The reaction O-[C4H12NSi]* + HfCp2Cl2 → O-Hf(C5H5)2Cl* + [C4H12NSi]Cl (HfCp2Cl2 = dichlorobis(cyclopentadienyl)hafnium) at a full inhibitor layer of bis(dimethylamino)dimethylsilane (bound by SiMe2(NMe2)2 + H* → SiC4H12N* + C2H7N; 2.1 per nm²) on amorphous SiO2 with 4.1 OH per nm² (1.45 nm² cell, gas at 10 Pa) was studied in transition-state theory on HSE06-D3(BJ)//r2SCAN+rVV10 (remark: not checked against measurements; a higher saddle may lie on the way; one patch of a glass that a learned potential made; the slab has a lower form; with estimated vibrations), where its log10 of the net rate per site in s⁻¹, ignoring competing reactions (150 °C) equals -31.2, its log10 of the net rate per site in s⁻¹, ignoring competing reactions (250 °C) equals -25.9 and its log10 of the net rate per site in s⁻¹, ignoring competing reactions (350 °C) equals -22.2. the reaction SiHI* → SiI* + H* on Si-terminated NbSi2(10-12) was studied in RPBE//rev-vdW-DF2 (remark: not checked against measurements; a pose with a barely broken bond is lower), where its reaction energy (each species adsorbed separately) equals -0.45 eV. Within DFT (r2SCAN), an O atom (neighbours In at 2.12 Å (which has 4 O), In at 2.19 Å (5 O), In at 2.27 Å (7 O), In at 2.28 Å (5 O); 2.64 Å from the defect) at an O vacancy (charge +1; the missing O was bonded to 2 In and 1 Ga; nearest metals Ga at 2.0 Å, In at 2.1 Å, In at 2.2 Å, Ga at 3.7 Å and In at 3.7 Å) in non-crystalline In-Ga oxide of metal composition In:Ga = 1:1 (remark: a learned potential made the glass; this form is never the stable one in HSE06) is found to have a net s spin on the atom (in its PAW sphere) of 0.008 electrons and a net p spin on the atom (in its PAW sphere) of 0.060 electrons. dinickel silicide(102) (Pnma, No. 62) (outer planes as cut: Ni2/Ni2/Ni/Ni at depths of 0.0/0.3/0.8/1.2 Å, axes: 5.0 × 3.7 × 7.0 Å) was studied in rev-vdW-DF2 (remark: not checked against measurements), where its work function equals 5.05 eV. Measurements on Ni2Si (Pnma) find a work function of 4.94 eV. Nb(CH3)3Cl2 + SiH2 → Nb(SiH2CH3)(CH3)2Cl2 (insertion, gas phase) was studied in ωB97X-D3(BJ), where its Hirshfeld charge on the Nb in the product equals 0.65 e and its Hirshfeld charge on the Si in the product equals 0.17 e. Within rev-vdW-DF2, substitutional Ge on the Se site in freestanding 1T-PtSe2 monolayer (remark: not checked against measurements) is found to have a formation energy when neutral (from diamond-structure Ge and solid Se) of 1.04 eV. A vacancy–Sb defect pair (V_{Ge}–Sb_{Ge}) in diamond-cubic germanium (N↑ − N↓ equivalent to 2 μB at q = -1 and 1 μB at q = -2) was studied in HISS (remark: the spin is unsure; such values missed their lab check), where its relaxation energy (charge -1, from the geometry of charge -2) equals 0.13 eV, its Huang Rhys factor (charge -1, from the geometry of charge -2) equals 11, its effective phonon energy (charge -1, along the -1/-2 configuration coordinate) equals 13 meV, its relaxation energy (charge -2, from the geometry of charge -1) equals 0.13 eV, its Huang Rhys factor (charge -2, from the geometry of charge -1) equals 10 and its effective phonon energy (charge -2, along the -1/-2 configuration coordinate) equals 13 meV. one Ru atom on a freestanding ML h-BN membrane with a single B-site vacancy (V_B) was studied in r2SCAN+rVV10 (remark: this method missed its lab check), where its binding energy (at its deepest site, against the free atom, positive if bound) equals 8.83 eV, its energy relative to the free atom (at the transition state for passing through) equals -6.80 eV, its energy relative to bulk Ru (at its deepest site) equals -2.16 eV, its energy relative to bulk Ru (at the transition state for passing through) equals -0.13 eV, its energy relative to an adatom on the pristine sheet (at its deepest site) equals -7.94 eV and its energy relative to an adatom on the pristine sheet (at the transition state for passing through) equals -5.91 eV. Hf0.5Zr0.5O2:Mg (Pca2₁, 3.12% cation-site substitution, 1.56% of O sites vacant for charge balance) ((111) film, 0% biaxial strain, Zr16Hf15MgO63 SQS cell, homogeneous polarization switching via Pbcm with O crossing the cation planes) was studied in HSE06 on r2SCAN+rVV10 geometries (remark: not checked against measurements), where its switching barrier equals 172.2 meV per formula unit. gaseous SnCl2(OiPr) (name: dichloro(isopropoxo)tin) was studied in B2GP-PLYP-D3(BJ)//ωB97X-D3(BJ) (remark: not checked against measurements; the ion is at best metastable), where its adiabatic ionization energy equals 8.05 eV. Within scalar-relativistic PBE0, an isolated pair of neutral Ar and Sc atoms (lowest electronic state found, head-on collision, by centre-of-mass energy) (remark: not checked against measurements) is found to have a distance of closest approach (at 1 eV) of 2.263 Å, a distance of closest approach (at 3 eV) of 1.937 Å, a distance of closest approach (at 10 eV) of 1.611 Å, a distance of closest approach (at 30 eV) of 1.303 Å, a distance of closest approach (at 100 eV) of 0.964 Å and a distance of closest approach (at 300 eV) of 0.720 Å. cyclo[C(CH2CH3)CH2CH2CH2CH] adsorbate on the Si-terminated IrSi(011) facet (axes b < a < c) was studied in optB88-vdW//rev-vdW-DF2 (remark: the same calculation in rev-vdW-DF2 missed its lab check on binding energies), where its harmonic free energy of adsorption at 10 Pa (200 °C) equals 0.13 eV, its harmonic free energy of adsorption at 10 Pa (300 °C) equals 0.42 eV and its harmonic free energy of adsorption at 10 Pa (400 °C) equals 0.71 eV. an isolated Ca⁰–Ir⁰ atom pair (lowest-energy electronic solution found, head-on encounter, energy as E_CM) was studied in scalar-relativistic Hartree-Fock (remark: not checked against measurements), where its distance of closest approach (at 300 eV) equals 0.851 Å, its distance of closest approach (at 1000 eV) equals 0.624 Å and its distance of closest approach (at 3000 eV) equals 0.4424 Å. An In–B defect pair (In_{Si}–B_{Si}) in c-silicon (charge -1, spin 1/2, about C3v symmetry, nucleus: Si with 4 Si at 2.36 Å, 6.33 Å from the atom with the most spin, mean of 3 alike) was studied in DD-PBE0 on HSE06 geometries, where its net spin on the atom (in its Voronoi cell) equals 0.009 electrons. The reaction O-[C4H12NSi]* + AlMe2(OiPr) → O-AlMe(OiPr)* + [C4H12NSi]Me (AlMe2(OiPr) = isopropoxodimethylaluminium) at a full inhibitor layer of bis(dimethylamino)dimethylsilane (bound by SiMe2(NMe2)2 + H* → SiC4H12N* + C2H7N; 1.8 per nm²) on amorphous Al2O3 film surface with an areal OH density of 7.2/nm² (in-plane cell area 1.11 nm², pressure of the gas 10 Pa) was studied in transition-state theory on optB88-vdW//r2SCAN+rVV10 (remark: not checked against measurements; one patch of a glass that a learned potential made; the slab has a lower form; with estimated vibrations), where its log10 of the rate constant of the reaction from the adsorbed state in s⁻¹ (250 °C) equals -13.1. A P substitutional on Si (P_{Si}) in β-silicon nitride (charge 0, spin 1/2, about C1 symmetry, nucleus: Si with 4 N at 1.72 to 1.74 Å, 3.15 Å from the atom with the most spin) was studied in hybrid DFT (HSE06) (remark: this charge is never the stable one; the isotropic part lacks core polarization), where its isotropic ²⁹Si hyperfine coupling a equals -130 MHz and its axial ²⁹Si hyperfine coupling b (A∥ = a + 2b) equals -8.11 MHz.